RPBE//rev-vdW-DF2 predicts that the reaction chd* → cyclo[CH2CHCHCHCHCH]* + H* on Ru(0001) precovered with 1.3 cod per nm² (1.59 nm² cell, chd: 1,3-cyclohexadiene, cod: 1,5-cyclooctadiene) (remark: an adsorbed state may be short-lived) has an activation barrier from the adsorbed reactant of 0.11 eV.
RPBE//rev-vdW-DF2 gives dissociation of adsorbed Rh(CH<sub>2</sub>CHCH) into Rh* and CH<sub>2</sub>CHCH* on Rh(100) an activation barrier from the adsorbed reactant of 0.40 eV.
RPBE//rev-vdW-DF2 predicts that SiH(CH<sub>3</sub>)<sub>3</sub>* → SiH(CH<sub>3</sub>)<sub>2</sub>* + CH<sub>3</sub>* on Ir(111) precovered with 7.8 Si atoms/nm² (simulation cell of 1.03 nm² in the surface plane) (remark: the reactant is unbound in this method, so this means little) has an activation barrier from the adsorbed reactant of 1.43 eV.
RPBE//rev-vdW-DF2 gives MoO<sub>2</sub>I<sub>2</sub>(ads) → MoO<sub>2</sub>I(ads) + I(ads) on Mo(110) at a CO precoverage of 10.7 nm⁻² (simulation cell of 1.12 nm² in the surface plane) (remark: the layer rearranges into a higher form than its reference, and a lower one may exist; the barrier may be too high, as the path starts above the reactants' lowest state; the saddle has no imaginary mode on a rigid slab; the reactant is unbound in this method, so this means little) an activation barrier from the adsorbed reactant of 1.25 eV.
rev-vdW-DF2 predicts that Pt(CH<sub>2</sub>CHCH<sub>2</sub>)<sub>2</sub>(a) → Pt(CH<sub>2</sub>CHCH<sub>2</sub>)(CH<sub>2</sub>CCH<sub>2</sub>)(a) + H(a) on the Pt(111) facet (remark: this method missed its lab check) has an activation barrier from the adsorbed reactant of 0.73 eV and an energy of the transition state relative to the gas-phase reactant of -2.53 eV.
optB88-vdW//rev-vdW-DF2 gives the decomposition of SiClCH3* into SiCH3* and Cl* over Ni/Si-terminated NiSi(010) (lattice constants ordered b < a < c) (remark: the same calculation in rev-vdW-DF2 missed its lab check; the surface itself rearranges; the barrier may be too low, as DFT didn't follow the whole path) an activation barrier from the adsorbed reactant of 0.41 eV.
RPBE//rev-vdW-DF2 predicts that the reaction Si3H8* → SiH3SiH2* + SiH3* on Si-terminated CoSi2(111) precovered with 3.6 CO per nm² (1.12 nm² cell) (remark: the reactant is unbound in this method, so this means little) has an activation barrier from the adsorbed reactant of 1.27 eV.
RPBE//rev-vdW-DF2 predicts that the reaction Al(EtCp)Cl2* → AlCl2* + (EtCp)* on Al-terminated NiAl(100) (remark: an adsorbate's ring lies on the surface, and has nearly left its metal) has an activation barrier from the adsorbed reactant of 0.02 eV.
optB88-vdW//rev-vdW-DF2 predicts that the reaction Al(CH<sub>3</sub>)<sub>2</sub>Cl<sub>2</sub>* → Al(CH<sub>3</sub>)Cl<sub>2</sub>* + CH<sub>3</sub>* on Al-terminated D0₂₃-ZrAl<sub>3</sub>(110) (remark: the same calculation in rev-vdW-DF2 missed its lab check; the saddle is mainly another motion than the bond's breaking; further bonds break past the saddle) has an activation barrier from the adsorbed reactant of 0.49 eV.
RPBE//rev-vdW-DF2 predicts that Si<sub>2</sub>Cl<sub>6</sub>* → SiCl<sub>2</sub>SiCl<sub>3</sub>* + Cl* over Si-terminated tetragonal MoSi<sub>2</sub>(112) in the presence of 1.8 C<sub>6</sub>H<sub>6</sub> per nm² (simulation cell of 1.65 nm² in the surface plane) (remark: the reactant is unbound in this method, so this means little) has an activation barrier from the adsorbed reactant of 0.79 eV.
optB88-vdW//rev-vdW-DF2 predicts that the elementary step Ti(C<sub>6</sub>H<sub>6</sub>)<sub>2</sub>(NH<sub>3</sub>)* → Ti(C<sub>6</sub>H<sub>6</sub>)<sub>2</sub>* + NH<sub>3</sub>* on TiN(100) with mixed N/Ti termination (remark: the same calculation in rev-vdW-DF2 missed its lab check) has an activation barrier from the adsorbed reactant of 0.17 eV.
RPBE//rev-vdW-DF2 gives the elementary step *CH<sub>3</sub>CH<sub>2</sub>CH<sub>2</sub>CH → *CH<sub>3</sub>CH<sub>2</sub>CH<sub>2</sub>C + *H on the Si/Ti-terminated (131) facet of TiSi<sub>2</sub> (C54 structure, a < b < c) an activation barrier from the adsorbed reactant of 0.84 eV.